Simulation summary

An O atom (neighbours Zn at 1.83 Å (which has 3 O), Zn at 1.86 Å (4 O), Zn at 1.91 Å (4 O); 2.89 Å from the defect) at an O vacancy (charge +2; the missing O was bonded to 1 In, 1 Ga and 1 Zn; nearest metals Zn at 2.2 Å, Ga at 3.0 Å, Zn at 3.4 Å, In at 3.4 Å and Zn at 3.4 Å) in a-InGaZnO₄ at a low density of 5.24 g/cm³ was studied in HSE06 on r²SCAN geometries (remark: such values missed their lab check; a learned potential made the glass; the structure isn't a minimum in HSE06; includes a lasting rearrangement of the glass), where its nuclear quadrupole coupling constant C_Q of ¹⁷O equals 4.61 MHz and its quadrupolar asymmetry parameter η_Q equals 0.31.

An O atom (bonded to 1 In and 2 Zn; 2.42 Å from the defect) at an O vacancy holding one H (charge -1; as H on metal; the missing O was bonded to 2 In and 2 Zn; nearest metals Zn at 1.6 Å, In at 1.9 Å, Zn at 2.3 Å, In at 2.8 Å and Zn at 3.5 Å) in a-In–Ga–Zn–O with cation ratio In:Ga:Zn = 1:1:2 was studied in LAK on r²SCAN geometries (remark: such values missed their lab check; a learned potential made the glass; metals trap two of the electrons, and in HSE06 such forms are almost never as stable as charge +1), where its nuclear quadrupole coupling constant C_Q of ¹⁷O equals 3.57 MHz.

An O atom (bonded to 1 In and 3 Zn; 2.50 Å from the defect) at an O vacancy holding one H (charge -1; as H on metal; the missing O was bonded to 1 In and 3 Zn; nearest metals Zn at 1.5 Å, Zn at 1.8 Å, In at 2.0 Å, Zn at 2.5 Å and Zn at 3.1 Å) in amorphous In-Zn mixed oxide with a molar In-to-Zn ratio of 1:3 was studied in LAK on r²SCAN geometries (remark: such values missed their lab check; a learned potential made the glass; it may ionize in a larger cell; metals trap two of the electrons, and in HSE06 such forms are almost never as stable as charge +1), where its nuclear quadrupole coupling constant C_Q of ¹⁷O equals 2.40 MHz.

An O atom (bonded to 1 In and 2 Ga at 1.86 to 2.35 Å) in amorphous In-Ga-Zn oxide (In:Ga:Zn = 2:1:2) (defect-free, quenched sample 2) was studied in LAK on r²SCAN geometries (remark: such values missed their lab check; a learned potential made the glass), where its nuclear quadrupole coupling constant C_Q of ¹⁷O equals -2.70 MHz.

Within LAK on r²SCAN geometries, an O atom (bonded to 2 In and 2 Ga; 3.89 Å from the defect) at an O vacancy (charge 0; the missing O was bonded to 2 In, 1 Ga and 1 Zn; nearest metals In at 1.8 Å, In at 1.9 Å, Ga at 2.2 Å, Zn at 2.5 Å and Ga at 3.6 Å) in a-In–Ga–Zn–O with cation ratio In:Ga:Zn = 1:3:2 (remark: such values missed their lab check; a learned potential made the glass) is found to have a nuclear quadrupole coupling constant C_Q of ¹⁷O of 1.86 MHz.

An O atom (bonded to 3 In and 1 Ga; 3.12 Å from the defect) at interstitial H (charge -1; as a hydroxyl; nearest metals In at 2.3 Å, Zn at 2.4 Å, In at 2.5 Å, Zn at 2.5 Å and In at 2.7 Å) in amorphous In-Ga-Zn oxide (In:Ga:Zn = 4:1:1) was studied in DFT-r2SCAN (remark: such values missed their lab check; a learned potential made the glass; it may ionize in a larger cell; metals trap two of the electrons, and in HSE06 such forms are almost never as stable as charge +1), where its nuclear quadrupole coupling constant C_Q of ¹⁷O equals -3.34 MHz and its quadrupolar asymmetry parameter η_Q equals 0.85.

An O atom (bonded to 2 In and 1 Ga; 3.12 Å from the defect) at interstitial H (charge +1; as a hydroxyl; nearest metals In at 2.8 Å, Ga at 2.9 Å, In at 2.9 Å, In at 3.1 Å and In at 3.1 Å) in amorphous In-Ga mixed oxide with a molar In-to-Ga ratio of 3:1 was studied in LAK on r²SCAN geometries (remark: such values missed their lab check; a learned potential made the glass; includes a lasting rearrangement of the glass; the sign means little, as η is near 1), where its nuclear quadrupole coupling constant C_Q of ¹⁷O equals 4.36 MHz.